Simulation summary

crystal & space group & method & result \\
\hline
Ba3PdAu & C2/m & r2SCAN & Ba 5p orbital occupancy per atom 6.0; E$_F$-referenced center of mass of the occupied Ba 5p partial DOS -14.34 eV; Pd 4d orbital occupancy per atom 9.7; E$_F$-referenced center of mass of the occupied Pd 4d partial DOS -2.67 eV; Au 5d orbital occupancy per atom 9.8; E$_F$-referenced center of mass of the occupied Au 5d partial DOS -4.64 eV \\
C$_{11}$H$_{10}$F$_3$IN$_2$O$_3$S & P$\bar{1}$ & r2SCAN+rVV10 & N 2p orbital occupancy per atom 3.4; N 2p-band center vs. VBM (occupied states) -4.90 eV; S 3p orbital occupancy per atom 1.4; S 3p-band center vs. VBM (occupied states) -5.88 eV; I 5p orbital occupancy per atom 4.6; I 5p-band center vs. VBM (occupied states) -1.02 eV \\
HgBiSb & C2/m & r2SCAN+rVV10 & Hg 5d orbital occupancy per atom 10; E$_F$-referenced center of mass of the occupied Hg 5d partial DOS -7.29 eV; Bi 6s orbital occupancy per atom 1.9; E$_F$-referenced center of mass of the occupied Bi 6s partial DOS -11.06 eV; Bi 6p orbital occupancy per atom 3.0; E$_F$-referenced center of mass of the occupied Bi 6p partial DOS -3.24 eV \\
Ba$_2$MnAu$_3$Sb$_4$ & P$\bar{4}$m2 & r2SCAN+rVV10 & Ba 5p orbital occupancy per atom 6.0; E$_F$-referenced center of mass of the occupied Ba 5p partial DOS -14.15 eV; Mn 3d orbital occupancy per atom 5.5; E$_F$-referenced center of mass of the occupied Mn 3d partial DOS -3.72 eV; Au 5d orbital occupancy per atom 9.7; E$_F$-referenced center of mass of the occupied Au 5d partial DOS -5.12 eV \\
LuRh$_4$B$_4$ & I4$_1$/acd & r2SCAN & Lu 5d orbital occupancy per atom 2.0; E$_F$-referenced center of mass of the occupied Lu 5d partial DOS -3.92 eV; Lu 4f orbital occupancy per atom 14; E$_F$-referenced center of mass of the occupied Lu 4f partial DOS -5.17 eV; Rh 4d orbital occupancy per atom 8.1; E$_F$-referenced center of mass of the occupied Rh 4d partial DOS -3.76 eV \\
C$_{11}$H$_{17}$F$_3$N$_2$O$_2$ & P$\bar{1}$ & r2SCAN+rVV10 & N 2p orbital occupancy per atom 3.5; N 2p-band center vs. VBM (occupied states) -4.98 eV; F 2p orbital occupancy per atom 5.1; F 2p-band center vs. VBM (occupied states) -6.44 eV \\
K$_3$Sr$_2$AmO$_6$ & C2/m & r2SCAN & O 2p orbital occupancy per atom 5.0; O 2p-band center vs. VBM (occupied states) -1.93 eV \\
Sb$_4$Te$_3$ & R$\bar{3}$m & r2SCAN+rVV10 & Sb 5s orbital occupancy per atom 1.9; E$_F$-referenced center of mass of the occupied Sb 5s partial DOS -9.41 eV; Sb 5p orbital occupancy per atom 3.0; E$_F$-referenced center of mass of the occupied Sb 5p partial DOS -3.76 eV; Te 5s orbital occupancy per atom 1.9; E$_F$-referenced center of mass of the occupied Te 5s partial DOS -11.78 eV \\